Computed values

When the V_N-H_i complex in wurtzite aluminum nitride (P6_3mc) (charge +1, spin 1/2, about C1 symmetry, nucleus: N with 4 Al at 1.86 to 1.89 Å, 1.86 Å from the atom with the most spin, mean of 2 alike) is calculated with DD-PBE0 on HSE06 geometries (remark: this charge is never the stable one), the ¹⁴N isotropic hyperfine coupling constant is 16.9 MHz, the nitrogen-14 anisotropic hyperfine parameter (A∥ − a)/2 is 2.33 MHz and the Voronoi spin population of the atom is 0.050 electrons.
When an O_i center in beta-silicon nitride (charge -1, spin 1/2, about Cs symmetry, nucleus: N with 3 Si at 1.70 to 1.77 Å, 2.52 Å from the atom with the most spin, mean of 2 alike) is calculated with DFT-HSE06 (remark: this charge is never the stable one), the ¹⁴N isotropic hyperfine coupling constant is -1.35 MHz, the nitrogen-14 anisotropic hyperfine parameter (A∥ − a)/2 is 0.30 MHz, the quadrupolar coupling constant C_Q for nitrogen-14 is -2.57 MHz, the asymmetry parameter η is 0.12 and the Voronoi spin population of the atom is -0.001 electrons.
We ran PBEsol on HSE06 geometries on the N_O-V_Zn complex in wurtzite zinc oxide (charge +1, spin 1, about C1 symmetry, nucleus: N with 1 O at 1.24 Å and 3 Zn at 2.14 to 2.19 Å, part of the defect and with the most spin) and found that its ¹⁴N isotropic hyperfine coupling constant is 7.14 MHz, its nitrogen-14 anisotropic hyperfine parameter (A∥ − a)/2 is -10.5 MHz, its quadrupolar coupling constant C_Q for nitrogen-14 is 1.72 MHz and its Voronoi spin population of the atom is 0.786 electrons.
We ran DD-PBE0 on HSE06 geometries on the N_O-Sn_Si complex in alpha-quartz silica (charge 0, spin 1/2, about C1 symmetry, nucleus: N with 1 Si at 1.71 Å and 1 Sn at 1.99 Å, part of the defect and with the most spin) and found that its ¹⁴N isotropic hyperfine coupling constant is 26.2 MHz, its nitrogen-14 anisotropic hyperfine parameter (A∥ − a)/2 is 40.9 MHz, its quadrupolar coupling constant C_Q for nitrogen-14 is 5.01 MHz and its Voronoi spin population of the atom is 0.933 electrons.